| Crystal | Symmetry | System | Functional | Volume [Å³/atom] |
|---|---|---|---|---|
| TiNiGe | Pnma | at 3 GPa | LDA | 13.0 |